Calculated properties

At the B3LYP-D4/C-PCM with no outer waters level, the [NbO(C$_4$H$_4$O$_6$)(OH)$_2$]⁻ anion in water (distorted octahedral, singlet, ligand bound by 1 alcohol OH and 2 carboxyl O, protonated at alcohol O and coordinated alcohol O; ligand, in any protonation state: L-tartrate) shows a shortest bond length from Nb to the ligand's carboxyl O of 2.129 Å, a longest bond length from Nb to the ligand's carboxyl O of 2.141 Å, a bond length from Nb to the ligand's alcohol OH of 2.433 Å, a bond length from Nb to oxo of 1.733 Å and a bond length from Nb to hydroxide of 1.945 Å.